First-principles data

We ran LDA on a sheet of MoReS4 (remark: doubtful: it includes the strain energy of another functional's geometry) and found that its formation energy from the elements is -0.7 eV per atom.
When MnPdCoPt5 (space group Pmm2) is calculated with PET-OMat-S (machine-learned potential), the formation energy from the elements is -0.2 eV per atom.
We ran MACE-MPA-0 (machine-learned potential) on CoNi3Cu2Sn2 (space group Pm) and found that its formation energy from the elements is -0.1 eV per atom.
We ran LDA on ordered In2S1.5Se1.5 (space group R32) (remark: doubtful: it includes the strain energy of another functional's geometry) and found that its formation energy from the elements is -0.6 eV per atom.
When ordered NbS0.5Se1.5 (space group P3m1) is calculated with optB88-vdW, the formation energy from the elements is -1.0 eV per atom.
When inverse perovskite Sc3AlN is calculated with MACE-MPA-0 (machine-learned potential), the formation energy from the elements is -1.1 eV per atom.
When a freestanding sheet of Hf3SnSSe7 is calculated with MS2 (remark: doubtful: it includes the strain energy of another functional's geometry), the formation energy from the elements is -1.1 eV per atom.
We ran GGA-PBE on Y2PtZn (space group P4/mmm) and found that its formation energy from the elements is -0.8 eV per atom.
When Ag2CuAl (space group C2/c) is calculated with GGA-PBEsol, the formation energy from the elements is -0.1 eV per atom.
When SrCaSbI (space group Pmmm) is calculated with GGA-PBEsol, the formation energy from the elements is -1.3 eV per atom.
When VNiAg (space group Imm2) is calculated with rSCAN (remark: doubtful: it includes the strain energy of another functional's geometry), the formation energy from the elements is 0.2 eV per atom.
When Ni3VCrSb4 (space group P63/mmc) is calculated with GGA-PBE, the formation energy from the elements is -0.1 eV per atom.
When LaCu (space group Pm-3m) is calculated with LDA, the formation energy from the elements is -0.1 eV per atom.
When MnTiO3-II is calculated with GGA-PBEsol (remark: not the ground state), the formation energy from the elements is -2.4 eV per atom. Experiment gives MnTiO3 (pyrophanite, R-3) a formation enthalpy of -1358.6 kJ/mol (298.15 K).
When Rb2Ag2SiGeO6 (space group C2) is calculated with r²SCAN, the formation energy from the elements is -1.7 eV per atom.
We ran GGA-PBEsol on SrAl2PbO6 (space group R32) (remark: doubtful: it includes the strain energy of another functional's geometry) and found that its formation energy from the elements is -2.4 eV per atom.
We ran SevenNet-0 (machine-learned potential) on HgZnSTe (space group R3m) and found that its formation energy from the elements is -0.3 eV per atom.
We ran GGA-PBE on ordered W0.75Mo0.25O3 (space group Amm2) (remark: doubtful: it includes the strain energy of another functional's geometry) and found that its formation energy from the elements is -2.1 eV per atom.
When TaSiGe2 (space group P3m1) is calculated with PET-MAD-S 1.6 (machine-learned potential), the formation energy from the elements is 0.6 eV per atom.
We ran r2SCAN+rVV10 on PbCdS2 (space group Cm) (remark: doubtful: it includes the strain energy of another functional's geometry) and found that its formation energy from the elements is -0.6 eV per atom.
We ran GGA-PBEsol on LiTlTaP3 (space group Ama2) and found that its formation energy from the elements is -0.1 eV per atom.
We ran PBE+D3(BJ) on zinc-blende ZnS (space group F-43m) and found that its formation energy from the elements is -0.9 eV per atom. In the lab, ZnS (F-43m) shows a formation enthalpy of -205.98 kJ/mol (sphalerite, 298.15 K).
We ran GGA-PBEsol on PbAl2ZrO6 (space group P4/mmm) and found that its formation energy from the elements is -2.6 eV per atom.
We ran PET-OMat-S (machine-learned potential) on Sc7V (space group P-6m2) and found that its formation energy from the elements is 0.1 eV per atom.